Computed values

a-InGaZnO<sub>4</sub> cooled at a rate of 270 × 10¹² K/s, In atom (neighbours O at 2.04, 2.10, 2.23, 2.29, 2.33 and 2.63 Å; nearest metal Ga at 2.92 Å; 3.8 Å from the defect) at an O vacancy (charge +2; the missing O was bonded to 1 In, 1 Ga and 1 Zn; nearest metals Ga at 1.7 Å, Zn at 2.4 Å, In at 2.9 Å, Zn at 3.1 Å and In at 3.6 Å) / LAK on r²SCAN geometries (remark: such values missed their lab check, which had only other elements; a learned potential made the glass; the structure isn't a minimum in HSE06; the sign means little, as η is near 1) / ¹¹⁵In nuclear quadrupole coupling constant (C_Q): 181 MHz / η<sub>Q</sub>: 0.90
aluminum nitride in P6<sub>3</sub>mc, ordered alloy with B substituting for 1 of 2 Al atoms, wurtzite structure, neutral AlBN2 cell of symmetry P3m1, B fills whole (0001) planes / DFT-PBEsol / average lattice constant a (per host unit cell): 2.852 Å / mean cell parameter c, normalised to the host cell: 4.666 Å
zinc-blende Ge<sub>0.5</sub>Si<sub>0.5</sub>, substitutional iodine impurity at the germanium site / DD-RSH-CAM (remark: a charge may not be stable) / highest stable charge state: 2 e / q<sub>min</sub> (lowest stable charge state): -1 e
hexagonal ruthenium in P6<sub>3</sub>/mmc, A-B-A-B sequence of close-packed steps on the (0001)-oriented surface, unreconstructed, one layer high, from the vicinal (01-16) surface with terraces 7.0 Å wide, mean of two alternating steps / r²SCAN+rVV10 on rescaled PBEsol geometries (remark: this method missed its lab check) / step formation energy E<sub>step</sub> per unit cell along the step: 622 meV / step line energy: 230.5 meV/Å
zinc-blende silicon carbide, substitutional tungsten impurity at the silicon site, in its lowest form at each charge / DFT-r2SCAN (remark: not checked against measurements) / (1+/2+) level relative to the valence band maximum: 0.80 eV / dε(+2/+1)/dP, referenced to the VBM: 5 meV/GPa / pressure derivative of the (+2/+1) level depth below the conduction-band minimum: -8 meV/GPa
homogeneous gas-phase protolytic reaction between WF<sub>6</sub> and H<sub>2</sub>O<sub>2</sub> producing W(OOH)F<sub>5</sub> and HF / transition-state theory with Eckart tunneling on ωB97M-V//ωB97X-D3(BJ) (remark: this method missed its lab check on rates) / log₁₀ of the second-order rate constant (cm³ molecule⁻¹ s⁻¹) in the infinite-pressure limit at 100 °C: -25.1 / log₁₀ of the second-order rate constant (cm³ molecule⁻¹ s⁻¹) in the infinite-pressure limit at 200 °C: -22.7 / log₁₀ of the second-order rate constant (cm³ molecule⁻¹ s⁻¹) in the infinite-pressure limit at 300 °C: -21.1 / log₁₀ of the second-order rate constant (cm³ molecule⁻¹ s⁻¹) in the infinite-pressure limit at 400 °C: -20.0
clean Si(001)-2×1, strained by +3.0% in its plane, with its top layer of Bi, reaction 2 Bi (top layer) → Bi2(g) + a dimer vacancy (desorption of a group V dimer) at the two atoms of one dimer (bare Bi and bare Bi), 2.51 nm² cell / RPBE//r²SCAN+rVV10 (remark: not checked against measurements; for the first to leave a perfect terrace; its electronic state is in doubt) / reaction energy with products at infinite separation: 3.07 eV
fluorinated wurtzite ZnO(10-10), with 11.9 F per nm², Cl atom (in ClMoO2; bonded to Mo) of reacted MoO2Cl2 (split into ClMoO2 (on F, O and Zn) and Cl (on Zn)), coverage 0.75 per nm² / r²SCAN ΔSCF on r²SCAN+rVV10 geometries (remark: its lab check passed, but had no case like this; the surface is metastable, as it has a lower form; other products may be lower) / binding energy E<sub>b</sub> of the chlorine 2p3/2 level with respect to the vacuum level of the surface without adsorbates (calibrated to one measured line): 205.81 eV